Simulation summary

HSE06 predicts that Ca₂NI (R3̄m, no. 166) has a theoretical bandgap energy of 3.3 eV.
r²SCAN+U predicts that NpMnF₆ (R3̄, no. 148) has a ΔEf of -3.6 eV atom⁻¹.